Within r2SCAN-D4/SMD//B3LYP-D4, aqueous-phase Si–H bond scission by H2O with NH$_{3}$ assistance in the Si model cluster SiH(SiH$_{3}$)$_{2}$-H (3 further explicit waters, etchant at 1 mol/L, associative path) (remark: this method missed its lab check) is found to have a Gibbs free energy of the reactant complex relative to the separated reactants at 25 °C of 27.4 kJ mol⁻¹, a free energy of TS1 (Si–O formation with H transfer) relative to the isolated reactants at 25 °C of 72.4 kJ mol⁻¹, a Gibbs energy of the addition intermediate at 25 °C measured from the isolated reactants of 68.1 kJ mol⁻¹, a Gibbs free energy ΔG at 25 °C of the second transition state, in which the Si–H bond breaks and hydrogen is transferred, referenced to infinitely separated reactants of 75.7 kJ mol⁻¹ and a ΔG(separated reactants → product complex) at 25 °C of -36.1 kJ mol⁻¹. Within LC-ωPBE-D3(BJ)/SMD//B3LYP-D4, the aqueous cleavage of the Si-Si bond of Si(OSiH3)2(SiH3)-SiH3 (a cluster model of silicon under its native oxide) by water (3 further explicit waters, in pure water, direct path with no adduct) (remark: this method missed its lab check) is found to have a Gibbs free energy of the reactant complex relative to the separated reactants at 25 °C of 26.7 kJ mol⁻¹, a ΔG‡ relative to separated reactants at 25 °C (TS1: Si–O forming, Si–Si breaking, H transfer) of 99.9 kJ mol⁻¹, a free energy at 25 °C of the bond-cleaved intermediate with a new group on the centre, relative to the isolated reactants of 84.5 kJ mol⁻¹, a Gibbs energy ΔG at 25 °C of transition state 2 (3 hydrogen transfers) referenced to infinitely separated reactants of 83.6 kJ mol⁻¹ and a ΔG(separated reactants → product complex) at 25 °C of -90.4 kJ mol⁻¹. Within ωB97M-V/SMD//B3LYP-D4, the aqueous cleavage of the Ga-P bond of GaCl2(H2O)-PH2 (a cluster model of GaP) by water (3 further explicit waters, in pure water, hydrolysis) (remark: this method missed its lab check; includes the metal's uptake of water; the metal may hold too few waters) is found to have a Gibbs free energy of the reactant complex relative to the separated reactants at 25 °C of -4.7 kJ mol⁻¹, a free energy of TS1 (H transfer) relative to isolated reactants at 25 °C of 59.1 kJ mol⁻¹, a G(intermediate) − G(separated reactants) at 25 °C (bond intact, no new metal-bound group other than water) of 15.6 kJ mol⁻¹ and a ΔG(separated reactants → product complex) at 25 °C of -7.6 kJ mol⁻¹. Within LC-ωPBE-D3(BJ)/SMD//B3LYP-D4, the aqueous cleavage of the Zn-O bond of Zn(OH)(H2O)2-OZn(OH)(H2O)2 (a cluster model of an oxide of In, Ga, Zn or Sn, such as IGZO or ITO) by acetic acid (3 further explicit waters, etchant at 1 mol/L, a path on which the metal first binds the new group) (remark: this method missed its lab check; includes the metal's uptake of water; the metal may hold too few waters; forms with a further bridge, which can be much lower, were left out) is found to have a Gibbs free energy of the reactant complex relative to the separated reactants at 25 °C of -24.8 kJ mol⁻¹, a first transition-state free energy referenced to the reactants at infinite separation (zinc–oxygen bond formation, 25 °C) of -21.9 kJ mol⁻¹, a Gibbs free energy change from the separated reactants to the bond-intact intermediate bearing a new non-water ligand on the metal center at 25 °C of -36.2 kJ mol⁻¹, a Gibbs free energy of TS2 (Zn–O bond cleavage) relative to the separated reactants at 25 °C of -9.6 kJ mol⁻¹ and a ΔG(separated reactants → product complex) at 25 °C of -29.6 kJ mol⁻¹. Within PBE0-D3(BJ)/SMD//B3LYP-D4, the aqueous cleavage of the Sn-O bond of Sn(OH)3-OZn(OH)(H2O)2 (a cluster model of an oxide of In, Ga, Zn or Sn, such as IGZO or ITO) by oxalic acid (3 further explicit waters, etchant at 1 mol/L) (remark: this method missed its lab check; includes the metal's uptake of water; the metal may hold too few waters; forms with a further bridge, which can be much lower, were left out) is found to have a Gibbs free energy of the reactant complex relative to the separated reactants at 25 °C of -75.5 kJ mol⁻¹ and a ΔG(separated reactants → product complex) at 25 °C of -129.4 kJ mol⁻¹. H$_{3}$O⁺-mediated Si–N hydrolysis in the SiN_x cluster model Si(OH)$_{3}$-NHSiH$_{3}$ in aqueous acid (3 further explicit waters, etchant at 1 mol/L, associative path) was studied in PBE0-D3(BJ)/SMD//B3LYP-D4 (remark: this method missed its lab check), where its Gibbs free energy of the reactant complex relative to the separated reactants at 25 °C equals 20.3 kJ mol⁻¹, its first transition-state free energy referenced to the reactants at infinite separation (silicon–oxygen bond formation, 25 °C) equals 40.8 kJ mol⁻¹, its relative Gibbs energy of intermediate 1 (adduct, 25 °C, separated reactants = 0) equals 26.1 kJ mol⁻¹, its ΔG of the second intermediate vs. separated reactants (adduct, 25 °C) equals 36.4 kJ mol⁻¹, its free energy of the third transition state (Si-N bond breaking) with respect to the isolated reactants at 25 °C equals 43.1 kJ mol⁻¹ and its ΔG(separated reactants → product complex) at 25 °C equals -29.4 kJ mol⁻¹. Within ωB97M-V/C-PCM//B3LYP-D4, Si-Ge bond breaking by HF$_{2}$⁻(aq) in SiGe modeled as a SiH(SiH$_{3}$)$_{2}$-GeH$_{3}$ cluster (3 further explicit waters, etchant at 1 mol/L, associative path) (remark: this method missed its lab check) is found to have a Gibbs free energy of the reactant complex relative to the separated reactants at 25 °C of 37.3 kJ mol⁻¹, a first transition-state free energy referenced to the reactants at infinite separation (silicon–fluorine bond formation, 25 °C) of 59.5 kJ mol⁻¹, a Gibbs energy of the addition intermediate at 25 °C measured from the isolated reactants of 55.6 kJ mol⁻¹, a ΔG$_{TS2}$ (Si-Ge breaking + 2 H transfers, T = 25 °C, relative to the free reactants) of 108.8 kJ mol⁻¹ and a ΔG(separated reactants → product complex) at 25 °C of -30.6 kJ mol⁻¹. H$_{2}$SO$_{4}$-mediated Ta–O bond scission in the Ta$_{2}$O$_{5}$ model cluster TaO(OH)$_{2}$-OTaO(OH)$_{2}$ in water (3 further explicit waters, etchant at 1 mol/L, its parts already together, a path on which the metal first binds the new group) was studied in LC-ωPBE-D3(BJ)/SMD//B3LYP-D4 (remark: this method missed its lab check; includes the metal's uptake of water; the metal may hold too few waters; forms with a further bridge, which can be much lower, were left out), where its Gibbs free energy of the reactant complex relative to the separated reactants at 25 °C equals -106.8 kJ mol⁻¹, its free energy of TS1 (Ta–O formation with H transfer) relative to the isolated reactants at 25 °C equals -95.8 kJ mol⁻¹, its relative Gibbs energy of intermediate 1 (bond intact, new group other than H2O on the metal center, 25 °C, separated reactants = 0) equals -142.9 kJ mol⁻¹, its Gibbs free energy of the second transition state (H transfer) relative to the separated reactants at 25 °C equals -110.8 kJ mol⁻¹, its second-intermediate free energy referenced to the free reactants (bond not yet broken, entering group other than water bonded to the metal, 25 °C) equals -116.6 kJ mol⁻¹ and its G(INT3) − G(separated reactants) at 25 °C with the bond intact and a new non-water group bound to the metal equals -88.3 kJ mol⁻¹. Within ωB97M-V/SMD//B3LYP-D4, the aqueous cleavage of the Si-H bond of Si(BH3⁻)(SiH3)(OH)-H (a cluster model of silicon with boron) by HF2⁻ (3 further explicit waters, etchant at 1 mol/L, direct path with no adduct) (remark: this method missed its lab check; continuum solvation is poor at so high a charge) is found to have a Gibbs free energy of the reactant complex relative to the separated reactants at 25 °C of 25.3 kJ mol⁻¹, a Gibbs energy of the activated complex minus that of the isolated reactants at 25 °C (Si–F formation and Si–H rupture with transfer of hydrogen) of 95.9 kJ mol⁻¹ and a ΔG(separated reactants → product complex) at 25 °C of -65.1 kJ mol⁻¹. the aqueous cleavage of the Si-Cl bond of Si(OSiH3)(OH)2-Cl (a cluster model of SiO2 with leftover Cl) by water (helped by HF) (3 further explicit waters, etchant at 1 mol/L, associative path) was studied in ωB97M-V/SMD//B3LYP-D4 (remark: this method missed its lab check), where its Gibbs free energy of the reactant complex relative to the separated reactants at 25 °C equals 19.6 kJ mol⁻¹, its free energy of TS1 (Si–O formation with H transfer) relative to the isolated reactants at 25 °C equals 45.1 kJ mol⁻¹, its Gibbs energy of the addition intermediate at 25 °C measured from the isolated reactants equals 30.5 kJ mol⁻¹, its ΔG(separated reactants → TS2) for Si–Cl bond cleavage with transfer of hydrogen at 25 °C equals 32.0 kJ mol⁻¹ and its ΔG(separated reactants → product complex) at 25 °C equals -10.7 kJ mol⁻¹. Within DLPNO-CCSD(T)/CBS//B3LYP-D4 plus ωB97M-V/SMD solvation, hydrolysis of the Si–O bond in the SiO$_{2}$ cluster model Si(OH)$_{3}$-OSi(OH)$_{3}$ by H2O in aqueous solution (no further explicit waters, etchant at 1 mol/L, associative path) (remark: this method missed its lab check) is found to have a Gibbs free energy of the reactant complex relative to the separated reactants at 25 °C of 4.3 kJ mol⁻¹, a first transition-state free energy referenced to the reactants at infinite separation (silicon–oxygen bond formation, 25 °C) of 100.5 kJ mol⁻¹, a Gibbs energy of the addition intermediate at 25 °C measured from the isolated reactants of 96.2 kJ mol⁻¹, a ΔG(separated reactants → TS2) for Si–O bond cleavage with transfer of hydrogen at 25 °C of 143.8 kJ mol⁻¹ and a ΔG(separated reactants → product complex) at 25 °C of 28.7 kJ mol⁻¹. Within ωB97M-V/C-PCM//B3LYP-D4, the aqueous cleavage of the B-O bond of [B(OH)2F-OSiH3]⁻ (a cluster model of borosilicate glass) by water (3 further explicit waters, in pure water, dissociative path) (remark: this method missed its lab check) is found to have a Gibbs free energy of the reactant complex relative to the separated reactants at 25 °C of -0.7 kJ mol⁻¹, a Gibbs energy of the first transition state relative to the separated reactants (B-O breaks, 25 °C) of 54.7 kJ/mol, a G$_{INT}$ − ΣG(isolated reactants) at 25 °C for the bond-broken intermediate with the vacated site unoccupied of 31.0 kJ mol⁻¹, a G(TS2) − ΣG(isolated reactants) for the B–O bond-forming step at 25 °C of 53.0 kJ mol⁻¹ and a ΔG(separated reactants → product complex) at 25 °C of 14.8 kJ mol⁻¹. Within ωB97M-V/SMD//B3LYP-D4, the H$_{3}$PO$_{4}$-aided aqueous reaction of water with the SiO$_{2}$ model cluster SiF$_{3}$-OSiH$_{3}$ that breaks the Si–O bond (3 further explicit waters, etchant at 1 mol/L, associative path) (remark: this method missed its lab check) is found to have a Gibbs free energy of the reactant complex relative to the separated reactants at 25 °C of 18.3 kJ mol⁻¹, a first transition-state free energy referenced to the reactants at infinite separation (silicon–oxygen bond formation, 25 °C) of 40.1 kJ mol⁻¹, a relative Gibbs energy of intermediate 1 (adduct, 25 °C, separated reactants = 0) of 18.3 kJ mol⁻¹, a ΔG of the second intermediate vs. separated reactants (adduct, 25 °C) of 25.8 kJ mol⁻¹, a G$_{rel}$ of the 3rd intermediate (adduct, T = 25 °C, zero at isolated reactants) of 29.3 kJ mol⁻¹ and a ΔG$_{TS4}$ relative to the sum of the isolated reactants (Si-O scission, T = 25 °C) of 46.7 kJ mol⁻¹. Si–O bond scission by the HF$_{2}$⁻ ion in water for the SiH$_{2}$(OSiH$_{3}$)–OSiH$_{3}$ cluster model of hydrogen silsesquioxane (HSQ) (3 further explicit waters, etchant at 1 mol/L, associative path) was studied in ωB97M-V/C-PCM//B3LYP-D4 (remark: this method missed its lab check), where its Gibbs free energy of the reactant complex relative to the separated reactants at 25 °C equals 39.2 kJ mol⁻¹, its first transition-state free energy referenced to the reactants at infinite separation (silicon–fluorine bond formation, 25 °C) equals 47.5 kJ mol⁻¹, its Gibbs energy of the addition intermediate at 25 °C measured from the isolated reactants equals 37.1 kJ mol⁻¹, its ΔG(separated reactants → TS2) for Si–O bond cleavage with transfer of hydrogen at 25 °C equals 42.8 kJ mol⁻¹ and its ΔG(separated reactants → product complex) at 25 °C equals 11.7 kJ mol⁻¹. the aqueous cleavage of the Sn-O bond of Sn(OH)3-OZn(OH)(H2O)2 (a cluster model of an oxide of In, Ga, Zn or Sn, such as IGZO or ITO) by H3PO4 (3 further explicit waters, etchant at 1 mol/L, a path on which the metal first binds the new group) was studied in PBE0-D3(BJ)/SMD//B3LYP-D4 (remark: this method missed its lab check; includes the metal's uptake of water; the metal may hold too few waters; forms with a further bridge, which can be much lower, were left out), where its Gibbs free energy of the reactant complex relative to the separated reactants at 25 °C equals -112.8 kJ mol⁻¹, its relative Gibbs energy of intermediate 1 (bond intact, new group other than H2O on the metal center, 25 °C, separated reactants = 0) equals -135.7 kJ mol⁻¹, its second-intermediate free energy referenced to the free reactants (bond not yet broken, entering group other than water bonded to the metal, 25 °C) equals -110.0 kJ mol⁻¹, its free energy of the third transition state (Sn-O bond breaking) with respect to the isolated reactants at 25 °C equals -94.1 kJ mol⁻¹ and its ΔG(separated reactants → product complex) at 25 °C equals -106.1 kJ mol⁻¹. Within r2SCAN-D4/SMD//B3LYP-D4, the aqueous cleavage of the Si-O bond of Si(CH3)3-OSiH3 (a cluster model of a low-k organosilicate) by water (helped by acetic acid) (3 further explicit waters, etchant at 1 mol/L, direct path with no adduct) (remark: this method missed its lab check) is found to have a Gibbs free energy of the reactant complex relative to the separated reactants at 25 °C of 21.8 kJ mol⁻¹, a Gibbs energy of the transition state relative to the separated reactants (Si-O forms, Si-O breaks and H transfer, 25 °C) of 103.1 kJ/mol and a ΔG(separated reactants → product complex) at 25 °C of 30.1 kJ mol⁻¹. the aqueous cleavage of the Si-N bond of SiF3-N(SiH3)2 (a cluster model of silicon nitride) by water (helped by ethylenediamine) (3 further explicit waters, etchant at 1 mol/L, associative path) was studied in LC-ωPBE-D3(BJ)/SMD//B3LYP-D4 (remark: this method missed its lab check), where its Gibbs free energy of the reactant complex relative to the separated reactants at 25 °C equals 27.5 kJ mol⁻¹, its relative Gibbs energy of intermediate 1 (adduct, 25 °C, separated reactants = 0) equals -3.3 kJ mol⁻¹, its ΔG of the second intermediate vs. separated reactants (adduct, 25 °C) equals -56.5 kJ mol⁻¹, its third transition-state free energy at 25 °C for silicon–oxygen bond formation with hydrogen transfer, referenced to infinitely separated reactants equals -16.0 kJ mol⁻¹, its G$_{rel}$ of the 3rd intermediate (adduct, T = 25 °C, zero at isolated reactants) equals -36.7 kJ mol⁻¹ and its free energy of the H-transfer transition state TS4 relative to the isolated reactants at 25 °C equals -19.7 kJ mol⁻¹. the aqueous oxidation of the Ge-Si bond of GeH2(SiH3)-SiH3 (a cluster model of SiGe) by H2O2 with HF (3 further explicit waters, etchant at 1 mol/L, its parts already together, one-step oxidation) was studied in r2SCAN-D4/SMD//B3LYP-D4 (remark: this method missed its lab check), where its Gibbs free energy of the reactant complex relative to the separated reactants at 25 °C equals 30.2 kJ mol⁻¹, its Gibbs energy of the transition state relative to the separated reactants (Ge-O forms, Si-O forms, Ge-Si breaks, O-O breaks and 4 H transfers, 25 °C) equals 86.3 kJ/mol and its ΔG(separated reactants → product complex) at 25 °C equals -394.2 kJ mol⁻¹. Within LC-ωPBE-D3(BJ)/SMD//B3LYP-D4, the aqueous cleavage of the Ge-O bond of Ge(OH)3-OGe(OH)3 (a cluster model of GeO2) by OH⁻ (3 further explicit waters, etchant at 1 mol/L, associative path) (remark: this method missed its lab check) is found to have a Gibbs free energy of the reactant complex relative to the separated reactants at 25 °C of -17.1 kJ mol⁻¹, a free energy of TS1 (Ge–O formation with H transfer) relative to the isolated reactants at 25 °C of 1.6 kJ mol⁻¹, a Gibbs energy of the addition intermediate at 25 °C measured from the isolated reactants of -28.8 kJ mol⁻¹, a Gibbs free energy of TS2 (Ge–O bond cleavage) relative to the separated reactants at 25 °C of 13.2 kJ mol⁻¹ and a ΔG(separated reactants → product complex) at 25 °C of -14.1 kJ mol⁻¹. Within ωB97M-V/SMD//B3LYP-D4, acidic Si–O hydrolysis (cluster: SiF$_{3}$-OSiH$_{3}$, model for: SiO$_{2}$, etchant: aq. H$_{3}$O⁺) (3 further explicit waters, etchant at 1 mol/L, associative path) (remark: this method missed its lab check; probably too high, as the hydronium must stay beside the bond) is found to have a Gibbs free energy of the reactant complex relative to the separated reactants at 25 °C of 34.6 kJ mol⁻¹, a free energy of TS1 (Si–O formation with H transfer) relative to the isolated reactants at 25 °C of 56.7 kJ mol⁻¹, a relative Gibbs energy of intermediate 1 (adduct, 25 °C, separated reactants = 0) of 49.6 kJ mol⁻¹, a Gibbs free energy of the second transition state (H transfer) relative to the separated reactants at 25 °C of 67.0 kJ mol⁻¹, a ΔG of the second intermediate vs. separated reactants (adduct, 25 °C) of 59.3 kJ mol⁻¹ and a relative Gibbs energy of the third transition state (hydrogen transfer, 25 °C, separated reactants = 0) of 60.9 kJ mol⁻¹. Within LC-ωPBE-D3(BJ)/SMD//B3LYP-D4, H$_{3}$O⁺-assisted Si–O bond scission of Si(OH)$_{3}$-OH by aqueous HF (3 further explicit waters, etchant at 1 mol/L, its parts already together, associative path) (remark: this method missed its lab check) is found to have a Gibbs free energy of the reactant complex relative to the separated reactants at 25 °C of 26.7 kJ mol⁻¹, a ΔG‡(TS1) relative to separated reactants (Si–F formation + 3 H transfers, 25 °C) of 63.6 kJ mol⁻¹, a Gibbs energy of the addition intermediate at 25 °C measured from the isolated reactants of 19.7 kJ mol⁻¹, a Gibbs free energy of TS2 (Si–O bond cleavage) relative to the separated reactants at 25 °C of 30.4 kJ mol⁻¹ and a ΔG(separated reactants → product complex) at 25 °C of 4.1 kJ mol⁻¹. acidic Si–O hydrolysis (cluster: Si(OH)$_{3}$-OSi(OH)$_{3}$, model for: SiO$_{2}$, etchant: aq. H$_{3}$O⁺) (3 further explicit waters, etchant at 1 mol/L, associative path) was studied in PBE0-D3(BJ)/SMD//B3LYP-D4 (remark: this method missed its lab check; probably too high, as the hydronium must stay beside the bond), where its Gibbs free energy of the reactant complex relative to the separated reactants at 25 °C equals 13.7 kJ mol⁻¹, its free energy of TS1 (Si–O formation with H transfer) relative to the isolated reactants at 25 °C equals 89.9 kJ mol⁻¹, its Gibbs energy of the addition intermediate at 25 °C measured from the isolated reactants equals 83.4 kJ mol⁻¹, its ΔG(separated reactants → TS2) for Si–O bond cleavage with transfer of hydrogen at 25 °C equals 85.4 kJ mol⁻¹ and its ΔG(separated reactants → product complex) at 25 °C equals 39.4 kJ mol⁻¹. the aqueous cleavage of the Si-N bond of SiCl(OH)2-NHSiH3 (a cluster model of nitride with leftover Cl) by H3PO4 (3 further explicit waters, etchant at 1 mol/L, associative path) was studied in PBE0-D3(BJ)/SMD//B3LYP-D4 (remark: this method missed its lab check), where its Gibbs free energy of the reactant complex relative to the separated reactants at 25 °C equals 11.9 kJ mol⁻¹, its first transition-state free energy referenced to the reactants at infinite separation (silicon–oxygen bond formation, 25 °C) equals 40.8 kJ mol⁻¹, its relative Gibbs energy of intermediate 1 (adduct, 25 °C, separated reactants = 0) equals 11.2 kJ mol⁻¹, its Gibbs energy ΔG at 25 °C of transition state 2 (2 hydrogen transfers) referenced to infinitely separated reactants equals 16.2 kJ mol⁻¹, its ΔG of the second intermediate vs. separated reactants (adduct, 25 °C) equals 3.0 kJ mol⁻¹ and its free energy of the third transition state (Si-N bond breaking) with respect to the isolated reactants at 25 °C equals 23.1 kJ mol⁻¹. the aqueous cleavage of the Ge-H bond of GeH(GeH3)2-H (a cluster model of germanium) by water (4 further explicit waters, in pure water, direct path with no adduct) was studied in PBE0-D3(BJ)/SMD//B3LYP-D4 (remark: this method missed its lab check), where its Gibbs free energy of the reactant complex relative to the separated reactants at 25 °C equals 20.7 kJ mol⁻¹, its relative Gibbs free energy of the TS for Ge–O formation, Ge–H cleavage and 5 H transfers at 25 °C (separated reactants = 0) equals 178.1 kJ mol⁻¹ and its ΔG(separated reactants → product complex) at 25 °C equals 28.5 kJ mol⁻¹. Within ωB97M-V/C-PCM//B3LYP-D4, Ge–Si oxidation by H$_{2}$O$_{2}$(aq) in SiGe modeled as the GeH$_{3}$-SiH$_{3}$ cluster (3 further explicit waters, etchant at 1 mol/L, multistep oxidation) (remark: this method missed its lab check) is found to have a Gibbs free energy of the reactant complex relative to the separated reactants at 25 °C of 31.9 kJ mol⁻¹, a ΔG(INT) vs. separated reactants (bond intact, 25 °C) of 112.8 kJ mol⁻¹, a Gibbs energy of the second transition state relative to the separated reactants (Ge-O forms, Ge-Si breaks, O-O breaks and H transfer, 25 °C) of 141.8 kJ/mol and a ΔG(separated reactants → product complex) at 25 °C of -394.9 kJ mol⁻¹. Within LC-ωPBE-D3(BJ)/SMD//B3LYP-D4, Si–C bond cleavage in the SiC or SiCO cluster model Si(OH)$_{3}$-CH$_{2}$SiH$_{3}$ by F⁻ in aqueous solution (3 further explicit waters, etchant at 1 mol/L, associative path) (remark: this method missed its lab check) is found to have a Gibbs free energy of the reactant complex relative to the separated reactants at 25 °C of 18.1 kJ mol⁻¹, a Gibbs energy of the addition intermediate at 25 °C measured from the isolated reactants of 52.6 kJ mol⁻¹, a Gibbs free energy of TS2 (Si–C bond cleavage with H transfer) relative to the separated reactants at 25 °C of 155.9 kJ mol⁻¹ and a ΔG(separated reactants → product complex) at 25 °C of -41.9 kJ mol⁻¹. In-Sb bond breaking by OH⁻(aq) in InSb modeled as an In(OH)$_{2}$(H$_{2}$O)-SbH$_{2}$ cluster (3 further explicit waters, etchant at 1 mol/L, hydrolysis) was studied in r2SCAN-D4/SMD//B3LYP-D4 (remark: this method missed its lab check; includes the metal's uptake of water; the metal may hold too few waters), where its Gibbs free energy of the reactant complex relative to the separated reactants at 25 °C equals -40.2 kJ mol⁻¹, its Gibbs energy of the intermediate relative to the separated reactants (with the bond broken and no new group other than water on the metal, 25 °C) equals 54.6 kJ/mol, its Gibbs free energy of the second transition state (H transfer) relative to the separated reactants at 25 °C equals 74.7 kJ mol⁻¹ and its ΔG(separated reactants → product complex) at 25 °C equals 22.5 kJ mol⁻¹. Within ωB97M-V/SMD//B3LYP-D4, the aqueous-phase reaction of OH⁻ with Si(SiH$_{3}$)$_{3}$-SiH$_{3}$ (Si cluster model) that breaks the Si-Si bond (3 further explicit waters, etchant at 1 mol/L, direct path with no adduct) (remark: this method missed its lab check) is found to have a Gibbs free energy of the reactant complex relative to the separated reactants at 25 °C of 34.2 kJ mol⁻¹, a ΔG‡ relative to separated reactants at 25 °C (TS1: Si–O forming, Si–Si breaking, H transfer) of 65.4 kJ mol⁻¹, a free energy at 25 °C of the bond-cleaved intermediate with a new group on the centre, relative to the isolated reactants of 40.4 kJ mol⁻¹, a Gibbs free energy of the second transition state (H transfer) relative to the separated reactants at 25 °C of 57.7 kJ mol⁻¹ and a ΔG(separated reactants → product complex) at 25 °C of -52.9 kJ mol⁻¹. Within ωB97M-V/C-PCM//B3LYP-D4, aqueous Si–O cleavage in a borosilicate glass model (cluster SiF$_{3}$-OB(OH)$_{3}$⁻, etchant H$_{3}$PO$_{4}$) (3 further explicit waters, etchant at 1 mol/L, associative path) (remark: this method missed its lab check) is found to have a Gibbs free energy of the reactant complex relative to the separated reactants at 25 °C of -12.1 kJ mol⁻¹, a first transition-state free energy referenced to the reactants at infinite separation (silicon–oxygen bond formation, 25 °C) of 6.7 kJ mol⁻¹, a relative Gibbs energy of intermediate 1 (adduct, 25 °C, separated reactants = 0) of -6.1 kJ mol⁻¹, a Gibbs free energy of the second transition state (H transfer) relative to the separated reactants at 25 °C of 26.7 kJ mol⁻¹, a ΔG of the second intermediate vs. separated reactants (adduct, 25 °C) of 6.6 kJ mol⁻¹ and a G$_{rel}$ of the 3rd TS (Si-O bond-forming step, T = 25 °C, zero at separated reactants) of 2.0 kJ mol⁻¹. Within ωB97M-V/SMD//B3LYP-D4, the rupture of the Si–N bond of Si(NHSiH$_{3}$)$_{3}$-NH$_{2}$ (a molecular model of silicon nitride) by the OH⁻ anion together with the N(CH$_{3}$)$_{4}$⁺ cation in water (3 further explicit waters, etchant at 1 mol/L, its parts already together, associative path) (remark: this method missed its lab check) is found to have a Gibbs free energy of the reactant complex relative to the separated reactants at 25 °C of 22.1 kJ mol⁻¹, a first transition-state free energy referenced to the reactants at infinite separation (silicon–oxygen bond formation, 25 °C) of 49.2 kJ mol⁻¹, a relative Gibbs energy of intermediate 1 (adduct, 25 °C, separated reactants = 0) of 18.8 kJ mol⁻¹, a Gibbs free energy of the second transition state (H transfer) relative to the separated reactants at 25 °C of 37.1 kJ mol⁻¹, a ΔG of the second intermediate vs. separated reactants (adduct, 25 °C) of 5.4 kJ mol⁻¹ and a free energy of the third transition state (Si-N bond breaking) with respect to the isolated reactants at 25 °C of 6.0 kJ mol⁻¹. Within ωB97M-V/SMD//B3LYP-D4, the aqueous cleavage of the Si-N bond of Si(OH)3-NH2 (a cluster model of silicon nitride) by NH2OH (by its O) (3 further explicit waters, etchant at 1 mol/L, associative path) (remark: this method missed its lab check) is found to have a Gibbs free energy of the reactant complex relative to the separated reactants at 25 °C of 25.7 kJ mol⁻¹, a first transition-state free energy referenced to the reactants at infinite separation (silicon–oxygen bond formation, 25 °C) of 50.3 kJ mol⁻¹, a relative Gibbs energy of intermediate 1 (adduct, 25 °C, separated reactants = 0) of 23.4 kJ mol⁻¹, a ΔG of the second intermediate vs. separated reactants (adduct, 25 °C) of -2.5 kJ mol⁻¹, a free energy of the third transition state (Si-N bond breaking) with respect to the isolated reactants at 25 °C of 15.5 kJ mol⁻¹ and a ΔG(separated reactants → product complex) at 25 °C of -22.4 kJ mol⁻¹. HO$_{2}$⁻ oxidation of the germanium–hydrogen bond of Ge(GeH$_{3}$)$_{2}$F-H, a cluster representing germanium, in aqueous medium (3 further explicit waters, etchant at 1 mol/L, multistep oxidation) was studied in LC-ωPBE-D3(BJ)/SMD//B3LYP-D4 (remark: this method missed its lab check), where its Gibbs free energy of the reactant complex relative to the separated reactants at 25 °C equals 11.0 kJ mol⁻¹, its Gibbs energy of the addition intermediate at 25 °C measured from the isolated reactants equals -9.5 kJ mol⁻¹, its Gibbs free energy of TS2 (H–O formation, Ge–H and O–O cleavage, H transfer) relative to the separated reactants at 25 °C equals 132.7 kJ mol⁻¹ and its ΔG(separated reactants → product complex) at 25 °C equals -381.4 kJ mol⁻¹.